zinc-blende Si<sub>0.5</sub>Ge<sub>0.5</sub>, +0.8% biaxial strain in the (110) plane
functional: PBEsol
calculated band gap: 0.40 eV
observed: Si0.5Ge0.5 (alloy, amorphous): optical gap 1.45 eV (film, hydrogenated a-Si,Ge:H, about 50 at.% Ge, glow discharge, Tauc plot)

rhombohedral Ag<sub>3</sub>CuCl<sub>2</sub>Br<sub>2</sub> in R-3m
functional: r²SCAN+D3(BJ)
calculated band gap: 0.43 eV

monoclinic MnZnS<sub>2</sub> in Cm, +0.5% biaxial strain in the (001) plane
functional: RPBE
calculated band gap: 1.42 eV

monoclinic CoNiGeSi in Pm
functional: r²SCAN
calculated band gap: 0.00 eV

cubic WNb in Pm-3m, at 4 GPa
functional: vdW-DF-cx
calculated band gap: 0.00 eV

β-Ge<sub>3</sub>N<sub>4</sub>
functional: HSE06@PBE
calculated band gap: 3.26 eV

tetragonal ordered InP<sub>0.2</sub>As<sub>0.8</sub> in I-4, -3% uniaxial strain along [100], other dimensions held
functional: LDA
calculated band gap: 0.00 eV

Sc3GaAs4 in P3m1
functional: PBE
remark: doubtful: the gap is so narrow that the bands may be crossed or inverted
calculated band gap: 0.14 eV

monoclinic Ge<sub>7</sub>C in C2/m
functional: LDA
calculated band gap: 0.00 eV

rhombohedral ordered Mg<sub>0.5</sub>Zn<sub>0.5</sub>SnO<sub>3</sub> in R3
functional: PBE0@PBE
calculated band gap: 4.54 eV

MgGa2S2Se2 in C2, +2.25% biaxial strain in the (001) plane
functional: SCAN
calculated band gap: 2.65 eV

SiMo in Pm-3m
functional: r²SCAN
calculated band gap: 0.00 eV

trigonal Rb<sub>3</sub>Sb<sub>2</sub>Cl<sub>9</sub> in P321, on the lattice of Cs3Sb2Cl9
functional: PBE0@PBE
calculated band gap: 3.66 eV

Sr2PdO3 in Immm, +3.6% biaxial strain in the (001) plane, other dimensions held
functional: PBE
remark: doubtful: the gap is so narrow that the bands may be crossed or inverted
calculated band gap: 0.08 eV

rhombohedral Ba<sub>2</sub>SrSeO<sub>6</sub> in R-3, on the lattice of Ba2SrWO6
functional: PBE0@PBE
calculated band gap: 4.72 eV

tetragonal LaYNi<sub>2</sub>Se<sub>6</sub> in P4/mmm
functional: PBE
calculated band gap: 0.00 eV